Simulation summary

Within PET-OMat-S (machine-learned potential), Pu4BiN3 in Pm-3m is found to have a polycrystalline longitudinal sound velocity of 3.616 km/s, a shear sound speed (polycrystalline) of 2.095 km/s and a Θ_D (elastic) of 253.4 K.